First-principles data

Compound & Symmetry & Case & Method & Remark & Result \\
\hline
rhombohedral Sr₂PtCo₃ & R3̄m, #166 & - & SCAN+rVV10 & doubtful: it includes the strain energy of another functional's geometry & E_form -0.06 eV atom⁻¹ \\
monoclinic Y₆AlGaSe₄ & C2/m, #12 & under biaxial strain of +0.5% in the (001) plane & PBEsol & - & mean atomic volume 23.9 Å³/atom \\
monoclinic KNa₃SiCN₄ & Cm, #8 & - & HSE06 & doubtful: it includes the strain energy of another functional's geometry & mixing enthalpy with respect to C2/m K₄SiCN₄ and C2/m Na₄SiCN₄ 23.93 meV per atom \\
triclinic C₂F₆O₃ & P1̄, #2 & - & HSE06+D3(BJ) & - & calculated minimum direct energy gap 7.828 eV \\
Ca4BiTe2I & I4/mmm & - & LDA & - & lowest zone-center optical phonon frequency (negative if imaginary) 51.48 1/cm \\
tetragonal Al₂CS & I4̄2d, #122 & - & rMS-RPBEl & - & calculated minimum direct energy gap 1.917 eV \\
monoclinic Sb₂Te₅ & C2/m, #12 & - & rVV10 & - & bulk modulus B0 16 GPa \\
rhombohedral RbAlSe₂ & R3̄m, #166 & - & PBEsol & - & bulk modulus B0 46 GPa \\
L12 Ni₃Fe & - & under biaxial strain of -1.2% in the (001) plane & PBEsol+DMFT & - & maximum long-time d-shell magnetic moment in the paramagnetic phase 2.535 Bohr magnetons; largest equal-time local magnetic moment of any d shell 2.752 Bohr magnetons \\
Mg2PbS3 & P-3m1 & - & LDA & - & hole effective mass mh* harmonically averaged over directions 0.400 m_e \\
orthorhombic Zr₂MoN & Immm, #71 & - & PET-MAD-S 1.6 (machine-learned potential) & - & bulk modulus B0 143 GPa \\
orthorhombic Zr₂Pd₄HgAu & Cmmm, #65 & - & r2SCAN+D3(BJ) & - & E_form -0.68 eV atom⁻¹ \\
cubic YAlF₆ & Fm3̄m, #225 & under biaxial strain of +3% in the (001) plane & r2SCAN & - & mean atomic volume 16.6 Å³/atom \\
orthorhombic In₃GaP₂Sb₂ & Pmm2, #25 & - & PET-MAD-S 1.6 (machine-learned potential) & - & E_form -0.26 eV atom⁻¹ \\
Al5P2As2Sb & I-4m2 & - & PBEsol & - & GH 38.83 GPa; Hill Young's modulus EH 98.93 GPa; second-order elastic constant C11 133.5 GPa; second-order elastic constant C12 31.05 GPa; second-order elastic constant C13 55.16 GPa \\
orthorhombic NbWO₅ & Amm2, #38 & fixed RuWO₅ cell & HISS+SOC & - & N(E) within ~0.2 eV of EF 0.186 states/eV per atom \\
La2InGaO6 & R-3 & - & LDA & - & mean electronic dielectric constant ε∞ 5.011; static refractive index n(0) averaged over directions 2.239; double refraction (ne − no) -0.100 \\
Ru3Rh2Al5 & P2/m & - & MACE-MPA-0 (machine-learned potential) & - & bulk modulus B0 202 GPa \\
Al2B3P4As & R3m & - & LDA & without LO-TO splitting & highest-frequency Γ mode without LO–TO splitting 771 1/cm \\
triclinic MnCr₂Se₄ & P1̄, #2 & under biaxial strain of -1% in the (001) plane & SCAN+rVV10 & - & magnetic moment 0.00 μ_B/atom \\
rhombohedral Ti₂Co₃Al & R3̄m, #166 & - & TPSS & - & N(E) within ~0.2 eV of EF 0.903 states/eV per atom \\
LiLuC2O6 & R-3 & +0.8% uniaxial strain along [0001] & r2SCAN+D4 & - & lowest zone-center optical phonon frequency (negative if imaginary) 100.9 1/cm; mean electronic dielectric constant ε∞ 2.885; static refractive index n(0) averaged over directions 1.698; double refraction (ne − no) -0.213 \\
cubic Ba₃CaAu & Pm3̄m, #221 & - & vdW-DF-cx & - & N(E) within ~0.2 eV of EF 0.636 states/eV per atom; GH 8.46 GPa; Hill Young's modulus EH 22.73 GPa; second-order elastic constant C11 43.30 GPa; second-order elastic constant C12 14.57 GPa; second-order elastic constant C44 5.85 GPa \\
rhombohedral Mg₂LaTaSe₆ & R3̄, #148 & - & GAM & - & E_form -0.69 eV atom⁻¹ \\